Computed values

Sr2BeMoN4 (I-4)
functional: PBE
crystal density: 4.83 g/cm^3
energy above the lowest-energy combination of other phases: 123 meV atom⁻¹
cohesive energy: 5.07 eV atom⁻¹

α-NaFeO2-type BiKS2
functional: time-dependent LDA
TDDFT principal electron energy-loss peak position: 16.1 eV

ZnNa4PBr3 (P63/mmc), gap: HSE06, wavelength: 589, thickness: 500
functional: r2SCAN
calculated EP at the smallest direct gap: 8.52 eV

Lu2GeTe4 (Fd-3m)
functional: r2SCAN
electronic part of the relative permittivity (εel): 12.59